Calculated properties

When the reaction O-H* + Hf(NO3)4 → O-Hf(NO3)3* + HNO3 at a full inhibitor layer of bis(dimethylamino)dimethylsilane (bound by SiMe2(NMe2)2 + H* → SiC4H12N* + C2H7N; 1.7 per nm²), less one molecule per cell, on amorphous HfO2 with 6.7 OH per nm² (1.19 nm² cell, gas at 10 Pa) is calculated with transition-state theory on optB88-vdW//r²SCAN+rVV10 (remark: not checked against measurements; from a constrained structure, not a true saddle; one patch of a glass that a learned potential made; other bonds change too; with estimated vibrations), the log10 of the net rate per site in s⁻¹ at 150 °C, for this reaction in the absence of competing ones is 4.1 and the log10 of the net rate per site in s⁻¹ at 250 °C, for this reaction in the absence of competing ones is 4.0.

We ran transition-state theory on r²SCAN+rVV10 on the reaction O-H* + MoO2Cl2 → O-MoO2Cl* + HCl at a full inhibitor layer of phenylphosphonic acid (bound by PhPO3H2 + OH* → PC6H6O3* + H2O; 3.4 per nm²) on a-SiO$_{2}$ with an OH site density of 4.1 sites/nm² (1.45 nm² supercell, gas pressure 10 Pa) (remark: not checked against measurements; a higher saddle may lie on the way; a surface atom is drawn up, over an unknown barrier; an unconfirmed saddle; one patch of a glass that a learned potential made; the slab has a lower form; with estimated vibrations) and found that its log10 of the net rate per site in s⁻¹ at 250 °C, for this reaction in the absence of competing ones is -13.2, its log10 of the net rate per site in s⁻¹ at 400 °C, for this reaction in the absence of competing ones is -10.5 and its log10 of the net rate per site in s⁻¹ at 550 °C, for this reaction in the absence of competing ones is -8.7.

When HfCl4 adsorbed on a full inhibitor layer of (dimethylamino)trimethylsilane (bound by SiMe3(NMe2) → SiC5H14N* + ½ H2; 2.2 per nm²), less one molecule per cell, on clean (10$\bar{1}$0) surface of ruthenium (0.92 nm² supercell, gas pressure 10 Pa) is calculated with transition-state theory on rev-vdW-DF2//r²SCAN+rVV10 (remark: not checked against measurements; its electronic state is in doubt; r2SCAN+rVV10's magnetism here may be an artefact; with estimated vibrations), the log10 of the fractional coverage of physisorbed or chemisorbed intact molecules in equilibrium with the gas at 250 °C, not counting reactions is 0.0.

When tetraisopropoxohafnium adsorbed on a full inhibitor layer of acetic acid (bound by AcOH → C2H3O2* + ½ H2; 6.7 per nm²) on clean (111) surface of copper (simulation cell cross-section 1.48 nm²) is calculated with rev-vdW-DF2//r²SCAN+rVV10 (remark: not checked against measurements), the molecular E$_{ads}$, negative for exothermic adsorption is -0.67 eV.

We ran transition-state theory on optB88-vdW//r²SCAN+rVV10 on the reaction TiCl4 → TiCl3* + Cl* at a full inhibitor layer of acetylacetone (enol) (bound by Hacac → C5H7O2* + ½ H2; 3.4 per nm²), less one molecule per cell, on clean (100) surface of TiN (1.78 nm² supercell, gas pressure 10 Pa) (remark: not checked against measurements; from a constrained structure, not a true saddle; the rate leaves out the wait in a deeper state, so may be far too fast; the top may be a constrained point on the way into the layer; with estimated vibrations) and found that its common logarithm of the rate coefficient for the reverse process (per second) at 250 °C is -9.3.

When the reaction AlEt3 → C6H14Al* + H* (by C-H scission; AlEt3 = triethylaluminium) at a full inhibitor layer of butanethiol (bound by BuSH → C4H9S* + ½ H2; 6.1 per nm²) on clean (110) surface of tungsten (simulation cell cross-section 1.48 nm²) is calculated with r²SCAN+rVV10 (remark: not checked against measurements; from a constrained structure, not a true saddle), the E$_{TS}$ relative to the separated reactants is 3.16 eV, the E$_{TS}$ − E$_{IS}$, with the adsorbed state as initial state (IS) is 3.68 eV and the ΔE‡ shift of the TS level by the inhibitor (inhibited − uninhibited, best site on each) is 5.53 eV.